Computed values

crystal	space group	case	functional	remark	result
bare Mo(110)	-	band of the C-H stretch of CH bonded to two C and Mo (the higher in wavenumber of 2 such; 2 modes per cell) at the reacting site after the step aniline → NHPh* + H* (aniline dissociates at a bond to H), 1.1 nm² cell	r2SCAN+rVV10	such values missed their lab check in r2SCAN+rVV10; the product may have lower forms	ω_harm (intensity-weighted mean) 3152 cm⁻¹; Morse-corrected vibrational frequency 3021 cm⁻¹; harmonic wavenumber after deuteration (H → D) 2327 cm⁻¹
a-InGaZnO (In:Ga:Zn = 1:3:6)	-	O atom (bonded to 1 In and 3 Zn; 3.18 Å from the defect) at interstitial H (charge -1; as a hydroxyl; nearest metals Zn at 2.3 Å, Zn at 2.3 Å, Zn at 2.6 Å, Zn at 2.7 Å and In at 2.8 Å)	r2SCAN	not checked against measurements; a learned potential made the glass; metals trap two of the electrons, and in HSE06 such forms are almost never as stable as charge +1; without the cell's charged background, about 0.2 eV higher per unit of positive charge; with the core hole its sign may differ	initial-state O 1s core-level binding energy shift relative to the O average in the defect-free film -0.22 eV; initial-state oxygen 1s core-electron binding energy minus that of the same atom without the defect -0.33 eV
amorphous In-Zn oxide (In:Zn = 1:2)	-	In atom (bonded to 5 O; 3.21 Å from the defect) at interstitial H (charge -1; as a hydroxyl; nearest metals Zn at 2.3 Å, Zn at 2.4 Å, In at 2.8 Å, Zn at 3.0 Å and In at 3.0 Å)	LAK on r2SCAN geometries	such values missed their lab check, which had only other elements; a learned potential made the glass; it may ionize in a larger cell; metals trap two of the electrons, and in HSE06 such forms are almost never as stable as charge +1	¹¹⁵In quadrupole coupling C_Q (eQV_zz/h) 248 MHz
amorphous In-Ga-O with In:Ga = 2:1	-	In atom (neighbours O at 2.08, 2.13, 2.16 and 2.20 Å; H at 1.99 Å; nearest metal Ga at 3.04 Å; 1.99 Å from the defect) at an O vacancy holding one H (charge +1; as H on metal; the missing O was bonded to 4 In; nearest metals In at 2.1 Å, In at 2.1 Å, In at 2.4 Å, In at 2.5 Å and Ga at 3.4 Å)	LAK ΔSCF on r2SCAN geometries	not checked against measurements; a learned potential made the glass; without the cell's charged background, about 0.2 eV higher per unit of positive charge	In 3d XPS binding energy shift vs. the mean over In atoms in the defect-free film 0.40 eV
amorphous In-Ga-O with In:Ga = 1:2	-	Ga atom (bonded to 5 O; 3.34 Å from the defect) at an O vacancy holding one H (charge -1; as H on metal; the missing O was bonded to 2 In and 1 Ga; nearest metals Ga at 1.6 Å, In at 2.4 Å, In at 2.5 Å, Ga at 3.2 Å and Ga at 3.4 Å)	r2SCAN	not checked against measurements; a learned potential made the glass; metals trap two of the electrons, and in HSE06 such forms are almost never as stable as charge +1; includes a lasting rearrangement of the glass; without the cell's charged background, about 0.2 eV higher per unit of positive charge; with the core hole its sign may differ	initial-state Ga 1s core-level binding energy shift relative to the Ga average in the defect-free film 0.09 eV; initial-state gallium 1s core-electron binding energy minus that of the same atom without the defect 0.04 eV
tetragonal rutile SnO2	-	vanadium dopant on a Sn site, charge 0, spin 1/2, about D2h symmetry, nucleus: O with 1 V at 1.95 Å and 2 Sn at 2.10 Å, 1.95 Å from the atom with the most spin, mean of 2 alike	DD-PBE0 on HSE06 geometries	-	¹⁷O Fermi contact term 4.25 MHz; uniaxial hyperfine constant b of the oxygen-17 nucleus (A∥ = a + 2b) 0.91 MHz; e²qQ/h for ¹⁷O 5.33 MHz; Voronoi spin population of the atom -0.020 electrons
elementary step AlH* → Al* + H* on the Al-terminated (100) surface of NiAl	-	-	harmonic transition-state theory on RPBE//rev-vdW-DF2	-	200 °C forward rate constant, log10(k/s⁻¹) 7.0; 300 °C forward rate constant, log10(k/s⁻¹) 8.1; 400 °C forward rate constant, log10(k/s⁻¹) 8.8; log10 of the reverse rate constant in s⁻¹ at 300 °C, per site at unit coverages 7.0
In0.5Ga0.5As(110) surface carrying 11.0 adsorbed chlorine atoms per nm², with no adsorbates beforehand	-	1.46 nm² cell	r2SCAN+rVV10	a rebuilt layer, which a real surface needn't reach; the alloy is an ordered stand-in; this method missed its lab check on level shifts	vacuum level shift relative to the unmodified surface, referenced to the electrostatic potential deep in the slab 1.84 eV
uncovered (0001) face of ruthenium	-	N atom (bonded to C and Mo, and to 2 Ru of the surface) of intact adsorbed Mo(NtBu)2(NMe2)2, coverage 0.63 per nm²	RPBE ΔSCF on r2SCAN+rVV10 geometries	its lab check passed, but had no case like this; partly dissociated, with a bond stretched by over 18%	N 1s core-level binding energy relative to EF (calibrated against one experimental peak) 397.16 eV
NbSi2	P6222	O at a vacancy trap on the Si sublattice, O next to 1 Si	r2SCAN	not checked against measurements	Eb of interstitial O to the vacancy (no ZPE, Eb > 0 for attraction) 1.64 eV; Eb of interstitial O to the vacancy (with ZPE, Eb > 0 for attraction) 1.65 eV
Si2H6* → 2 SiH3* on acac-precovered Ir(111) (3.1 acac/nm²)	-	1.61 nm² cell, acac: acetylacetonate	rev-vdW-DF2	this method missed its lab check on clean surfaces' barriers; a bond is so stretched that an adsorbate may be little more than its pieces; the layer rearranges into a higher form than its reference, and a lower one may exist; the layer has a lower arrangement that the search missed; the search may have missed a lower arrangement of the layer; the path may rise further; only an estimate, as no saddle converged	activation energy of the reverse reaction from the separately adsorbed products 3.75 eV
freestanding (101)-oriented Hf0.5Zr0.5O2 thin film 8 cation layers thick, cut from the ferroelectric orthorhombic Pca2_1 phase	-	polar axis c, Hf and Zr in alternate planes, with 3 HF taken up on each face per 37 Å² cell	r2SCAN+rVV10	not checked against measurements; it may have no barrier to the lower form; only metastable	average cation Bader charge in cation layer 1 (counted from the positive polar surface) 2.72 e; average cation Bader charge in cation layer 2 (counted from the positive polar surface) 2.67 e; average cation Bader charge in cation layer 3 (counted from the positive polar surface) 2.67 e; average cation Bader charge in cation layer 4 (counted from the positive polar surface) 2.67 e; average cation Bader charge in cation layer 5 (counted from the positive polar surface) 2.68 e; average cation Bader charge in cation layer 6 (counted from the positive polar surface) 2.67 e
a-SiO2 (1.4 free OH nm⁻²)	-	etch step (*O)SiF3 + HF(g) + HF(g) → *OH + HF(g) + SiF4(g) (HF breaking the last Si-O back bond, with a second HF as the proton's relay; once the site has reacted with 2 HF), at the Si that starts bonded to F at 1.56, F at 1.57, F at 1.58 and O at 1.59 Å, whose 1.59 Å bond breaks, 1.45 nm² cell	transition-state theory on RPBE//r2SCAN+rVV10	r2SCAN+rVV10 missed its lab check on barriers; a lower path may exist; one patch of a glass that a learned potential made; one site of one small amorphous model; the barrier may be largely the molecule's release from another site; the surface is metastable, as it has a lower form	log10 of the rate constant in s⁻¹ for passage from the adsorbed state through the TS at 25 °C -9.6; log10 of the rate constant in s⁻¹ for passage from the adsorbed state through the TS at 250 °C -0.2; log10 of the rate constant in s⁻¹ for passage from the adsorbed state through the TS at 600 °C 4.8
amorphous In-Ga-Zn oxide (In:Ga:Zn = 5:1:6)	-	Zn atom (bonded to 4 O; 3.74 Å from the defect) (the lower in coupling of 2 such) at interstitial H (charge -1; as a hydroxyl; nearest metals Zn at 2.5 Å, Zn at 2.6 Å, Ga at 2.7 Å, In at 2.7 Å and In at 2.8 Å)	HSE06 on r2SCAN geometries	such values missed their lab check; a learned potential made the glass; it may ionize in a larger cell; metals trap two of the electrons, and in HSE06 such forms are almost never as stable as charge +1; includes a lasting rearrangement of the glass; the sign means little, as η is near 1	C_Q (e²qQ/h) of ⁶⁷Zn 25.1 MHz
AbC BaC-stacked ZrSSe on SnSe2, with ZrSSe ordered S-Zr-Se from the bottom	-	sites lettered from the bottom, anions in capitals, strained to a common lattice	rev-vdW-DF2 with spin-orbit coupling	not checked against measurements	theoretical electronic band gap 0.5 eV
amorphous In-Ga-O with In:Ga = 1:1	-	H atom (neighbours In at 1.84 Å (which has 5 O), In at 1.99 Å (5 O); nearest O at 2.46 and 2.52 Å) at an O vacancy holding one H (charge -1; as H on metal; the missing O was bonded to 1 In and 2 Ga; nearest metals Ga at 1.6 Å, Ga at 1.6 Å, In at 2.3 Å, In at 3.4 Å and Ga at 3.6 Å)	HSE06 on r2SCAN geometries	such values missed their lab check, which had only other elements; a learned potential made the glass; metals trap two of the electrons, and in HSE06 such forms are almost never as stable as charge +1	C_Q (e²qQ/h) of ²H 0.043 MHz; asymmetry ηQ of the quadrupole coupling tensor 0.52